{"formula": "Ti5Au6Zn", "sg": "Immm", "xc": "r²SCAN", "magnetization [T]": 0.32, "spin polarisation P(EF) [%]": 29}
{"formula": "LiAgPu2S4", "sg": "P2/m", "xc": "r²SCAN", "magnetization [T]": 0.67}